Calculations on a two-dimensional structure of ordered NbS1.5Te0.5 with LDA (VWN) yield a computed band gap of 0.00 eV.
Calculations on the Sc-Ag-Ga-In compound Sc4AgGa2In (No. 166) (at 8 GPa) with r2SCAN meta-GGA yield a lattice constant a of 4.703 Å, a lattice constant c of 23.15 Å, a density of 6.087 g/cm³, a mean distance to the nearest neighbour of 2.831 Å, a shortest distance from Sc to its first shell of neighbours of 2.812 Å and a longest distance from Sc to its first shell of neighbours of 3.405 Å.
Calculations on Ga2B3N5 (Cm) with PET-MAD-S 1.6 (machine-learned potential) yield a bulk modulus of 289 GPa.
Calculations on magnesium ruthenium cobalt carbide (MgRu2CoC) (No. 123) with MS2 yield a density of states within about 0.2 eV of the Fermi level of 0.556 states/eV per atom.